| compound | case | theory | remark | isotropic part of the ¹¹⁵In hyperfine tensor [MHz] | ¹¹⁵In HFCC (smallest-magnitude principal component) [MHz] | ¹¹⁵In hyperfine coupling tensor principal component (intermediate in magnitude) [MHz] | largest-magnitude principal value of the ¹¹⁵In hyperfine tensor [MHz] |
|---|---|---|---|---|---|---|---|
| InGaZnO4 (amorphous, quench rate = 3 K/ps) | In atom (neighbours O at 2.06, 2.08, 2.14, 2.22 and 2.34 Å; nearest metal Ga at 3.03 Å; 4.93 Å from the defect) at an O vacancy holding one H (charge 0; as H on metal; the missing O was bonded to 2 In and 1 Zn; nearest metals In at 1.9 Å, In at 2.1 Å, Zn at 2.1 Å, Ga at 3.3 Å and Zn at 3.4 Å) | r2SCAN | not checked against measurements; a learned potential made the glass; it may ionize in a larger cell; this method's Ga and In couplings were 30 to 70% too small in two measured radicals; the isotropic part lacks core polarization; this form is never the stable one in HSE06 | 177 | 176 | 176 | 180 |
| amorphous InGaZnO_x (In/Ga/Zn molar ratio 1/1/2) | In atom (neighbours O at 2.08, 2.08, 2.21, 2.24, 2.32 and 2.45 Å; nearest metal Zn at 2.96 Å; 7.18 Å from the defect) at an O vacancy holding one H (charge 0; as H on metal; the missing O was bonded to 2 Ga and 1 Zn; nearest metals Ga at 1.5 Å, Zn at 2.0 Å, In at 3.0 Å, Zn at 3.2 Å and Zn at 3.3 Å) | HSE06 on r2SCAN geometries | not checked against measurements; a learned potential made the glass; this method's Ga and In couplings were 30 to 70% too small in two measured radicals; the isotropic part lacks core polarization; this form is never the stable one in HSE06 | 59.4 | 57.4 | 57.5 | 63.3 |
| amorphous In-Ga-Zn oxide (In:Ga:Zn = 3:2:1) | In atom (neighbours O at 2.07, 2.11, 2.21, 2.21 and 2.29 Å; nearest metal Zn at 3.32 Å; 5.21 Å from the defect) at an O vacancy holding one H (charge 0; as H on metal; the missing O was bonded to 2 In, 1 Ga and 1 Zn; nearest metals Zn at 1.9 Å, Ga at 2.0 Å, In at 2.5 Å, In at 3.0 Å and In at 3.6 Å) | LAK on r2SCAN geometries | not checked against measurements; a learned potential made the glass; it may ionize in a larger cell; the isotropic part lacks core polarization; this form is never the stable one in HSE06 | 488 | 481 | 481 | 501 |
| amorphous In-Ga-Zn oxide (In:Ga:Zn = 2:1:1) | In atom (neighbours O at 2.13, 2.13, 2.21, 2.22, 2.28 and 2.30 Å; nearest metal Zn at 2.87 Å; 4.97 Å from the defect) at an O vacancy with one H 2.0 Å away (charge 0; as H on metal; the missing O was bonded to 1 In, 1 Ga and 1 Zn; the metals nearest to the vacant site are Ga at 1.7 Å, In at 2.3 Å, Zn at 2.6 Å, Zn at 2.9 Å and Ga at 3.4 Å) | HSE06 on r2SCAN geometries | not checked against measurements; a learned potential made the glass; this method's Ga and In couplings were 30 to 70% too small in two measured radicals; the isotropic part lacks core polarization; this form is never the stable one in HSE06 | 79.4 | 76.6 | 77.0 | 84.5 |